Simulation summary

We ran r²SCAN on cubic PaN [Fm-3m, no. 225] and found that its atomic volume is 15.1 Å³/atom.